According to DFT-PBEsol, the band of the Si-O stretch of OH bonded to Si (mixed with the motion of the slab's own bonds; one mode per cell) at the reacting site after the step O-HfCl3* + H2S → O-HfCl2(SH)* + HCl (earlier: HfCl4 binds at O-H and loses Cl as HCl) on α-cristobalite SiO2(101) with 4.9 single silanols per nm² (1.6 nm² cell) (remark: the product may have lower forms) has a mean length of the stretching bonds of 1.624 Å.
According to DFT-PBEsol, the band of the Si-H stretch of SiH2 bonded to two Si (the higher in wavenumber of 2 such; one mode per cell) at the reacting site before the step H* + H* → H2(g) (with one atom from each of two neighbouring top atoms that aren't dimerised (SiH-H and GeH-H); each site atom also has an outer H) on hydrogen-terminated Si(001) 2×1 surface (2.4 nm² cell) has a mean length of the stretching bonds of 1.502 Å.
At the rev-vdW-DF2 level, the band of the antisymmetric N-H stretch of weakly hydrogen-bonded NH2 bonded to Si (5 modes per cell) at the reacting site before the step N-H* + Hf(NEtMe)4 → N-Hf(NEtMe)3* + HNEtMe on β-Si3N4(0001) with NH2 and NH coverages of 6.0 and 6.0 nm⁻² (1.5 nm² cell) shows a mean length of the stretching bonds of 1.021 Å.
According to rev-vdW-DF2, the band of the O-H stretch of weakly hydrogen-bonded OH bonded to two Al and Hf (2 modes per cell) at the reacting site after the step O-H* + O-HfCl3* → (O)2HfCl2* + HCl (earlier: HfCl4 binds at O-H and loses Cl as HCl) on hydroxylated α-Al2O3(0001) (15.3 bridging OH/nm²) (1.4 nm² cell) (remark: the product may have lower forms) has a mean length of the stretching bonds of 0.981 Å.